Calculations on orthorhombic W3MoO12 [Pmm2, No. 25] with hybrid DFT (HSE06) yield a theoretical smallest direct gap of 1.467 eV.
With DFT (PBEsol), we obtain for BaCa7Zn4S12 [Pm] (on the lattice of BaSr7Zn4S12) a theoretical smallest direct gap of 2.258 eV.